{"formula": "intermetallic WRuIr₂", "sg": "Cmcm", "xc": "r2SCAN", "volume [A^3/atom]": 14.3}
{"formula": "TiCuGe", "sg": "P4/nmm", "xc": "SevenNet-l3i5 (machine-learned potential)", "volume [A^3/atom]": 14.9}
{"formula": "YTeF", "sg": "Cmcm", "xc": "HSE06", "volume [A^3/atom]": 24.9}
{"formula": "Ca₂AlGeP", "sg": "P2₁/m", "xc": "PBEsol", "volume [A^3/atom]": 23.2}
{"formula": "HfWN2", "sg": "P-6m2", "xc": "PET-OMAD-S (machine-learned potential)", "volume [A^3/atom]": 12.4}
{"formula": "molybdenum tantalum vanadium germanide (MoTaV₂Ge₂)", "sg": "P4mm", "xc": "PBEsol", "volume [A^3/atom]": 14.6}
{"formula": "intermetallic Mg₄RhAg", "sg": "P4/mmm", "xc": "WC", "volume [A^3/atom]": 17.9}
{"formula": "intermetallic Ta₂ZnAl", "sg": "Amm2", "case": "+1% isotropic strain within the (001) plane", "xc": "PBEsol", "volume [A^3/atom]": 16.2}
{"formula": "cesium silver bismuth bromide double perovskite", "case": "1 GPa", "xc": "r2SCAN", "volume [A^3/atom]": 35.2}
{"formula": "HfZrS3Te", "sg": "Cm", "xc": "rVV10", "volume [A^3/atom]": 25.6}
{"formula": "La2Au", "sg": "R-3m", "xc": "PET-OMat-S (machine-learned potential)", "volume [A^3/atom]": 33.6}
{"formula": "Sr₂AlO₃H", "sg": "I4mm", "case": "6 GPa", "xc": "PBEsol", "volume [A^3/atom]": 12.1}